HSE predicts that a-In-Zn-O (In:Zn = 1:1) containing an O_i defect (at a site where it rests at charge 0 as a peroxide ion, with O bonded to Zn at 2.04 Å, In at 2.19 Å, In at 2.21 Å, and O bonded to Zn at 2.16 Å, In at 2.23 Å, Fermi level at the conduction band minimum, against ½O2) (remark: a learned potential made the glass; not checked against measurements, and a related check on crystals missed; a single hole may be bound too weakly; one site in one model) has an energy required to form the defect in charge state -1 of 0.38 eV.
DD-PBE0 on HSE06 geometries predicts that S on Si's site in diamond cubic Si (Fd-3m) (charge +1, spin 1/2, about C3v symmetry, nucleus: S with 4 Si at 2.42 to 2.46 Å, part of the defect, 2.45 Å from the atom with the most spin) has a ³³S NQCC of -0.44 MHz and an integrated spin magnetization in the atom's Voronoi volume of 0.046 electrons.
RPBE on r2SCAN geometries predicts that Ti_Sc at the (111) APB in scandium trialuminide (Al<sub>3</sub>Sc) (Pm-3m) (one half-crystal displaced by 1/2[1-10] relative to the other) (remark: not checked against measurements; the reference site may not be converged) has a ΔE<sub>seg</sub> (site adjacent to the fault plane, nearest position, negative = segregation favored) of -0.221 eV.
rev-vdW-DF2//r2SCAN+rVV10 gives the etch step *Ga + *AsH + HF(g) + HF(g) → *Ga-F + *AsH-H + HF(g) (HF splitting its H-F bond over Ga and AsH, with a second HF as the proton's relay) on GaAs(110), with one OH on each top Ga and one H on each top As (1.35 nm^2 surface supercell) (remark: not checked against measurements; an adsorbed atom ends beneath the surface; the surface is metastable, as it has a lower form) an energy of reaction at the most favorable site found, from isolated reactants to desorbed products of -0.12 eV.
PBEsol ΔSCF on r2SCAN+rVV10 geometries predicts that a C atom (bonded to 2 H, O and C) of intact adsorbed BuOH on hydroxylated (-111) surface of monoclinic HfO<sub>2</sub> with 2.3 terminal and 2.3 bridging OH groups per nm² (adsorbate coverage of 0.76 per nm²) (remark: its lab check passed, but had no case like this) has a C 1s core-electron binding energy (CEBE) from the adsorbate-free substrate's vacuum level on a scale anchored to one measured line of 291.76 eV.
ωB97M-V//PBE0-D3(BJ) predicts that the gas-phase reaction SiEt2 → SiEt + Et has a BDE_298 of 299.4 kJ mol⁻¹, a Gibbs free energy of reaction at 298 K and 1 bar of 244 kJ mol⁻¹, a Gibbs free energy of reaction at 500 K and 1 bar of 206 kJ mol⁻¹ and a Gibbs free energy of reaction at 700 K and 1 bar of 167 kJ mol⁻¹.
harmonic transition-state theory on RPBE//rev-vdW-DF2 predicts that the reaction SiI2N(C(CH3)(NCH3))(CH3)* → SiIN(C(CH3)(NCH3))(CH3)* + I* on Si-terminated CoSi2(111) has a log10(k<sub>1</sub>/s⁻¹), forward step, T = 200 °C of 10.4, a log10(k<sub>1</sub>/s⁻¹), forward step, T = 300 °C of 10.8, a log10(k<sub>1</sub>/s⁻¹), forward step, T = 400 °C of 11.0 and a log10 of the reverse reaction rate per site in s⁻¹ at unit coverages and 300 °C of 5.6.
RPBE gives H<sub>2</sub> adsorbed on the clean Co(0001) surface (not dissociated, surface concentration 1.19E14 cm-2) (remark: partly dissociated, with a bond stretched by over 18%; at best metastable, as a reacted form is lower in r2SCAN+rVV10) a shortest adsorbate–surface H–Co distance of 1.63 Å.